Calculated properties

When thermal atomic layer deposition of MoSi2 from MoOCl4 followed by SiHCl3 and then H2 on the Mo/Si-terminated (110) surface of tetragonal MoSi2 (doses: 10 Pa for 2 s then 100 Pa for 10 s then 100 Pa for 10 s, with 5 s purges) is calculated with a mean-field microkinetic model on rev-vdW-DF2 (worse than guessing on published processes) (remark: this model missed its lab check; some by-products' volatility is assumed; no growth of MoSi2, with solid SiO2 favoured; that may be false, as this functional puts deposition too far uphill; the amount may depend on the film's assumed reach), the net GPC (Mo, 300 °C) is 0.00 atoms/nm² and the net GPC (Si, 300 °C) is 0.00 atoms/nm².